crystal  case  functional  remark  In 3d5/2 binding energy (referenced to the vacuum level of the adsorbate-free surface, calibrated to one measured line) [eV]
bare (111) surface of cubic bixbyite In₂O₃  surface In atom (bonded to 5 O, and to N of the adsorbate; 0.9 Å below the adsorbate-free surface's top heavy atom; one of 2 alike) beside intact adsorbed Hf(NEtMe)4, coverage 0.56 per nm²  HSE06 ΔSCF on r2SCAN+rVV10 geometries  its lab check passed, but had no case like this; its calibration, in a metal, may not carry over  449.49